Computed values

r²SCAN predicts that the (001) facet of tetragonal Ag2Al4Ti3 in I4/mmm (slab: large) has a r2SCAN-calculated fluorine adsorption energy ΔE_F of 0.07 eV.
r²SCAN+U gives rhombohedral MgNi4O8 in R-3m a net magnetization of 0.00 μ_B/atom.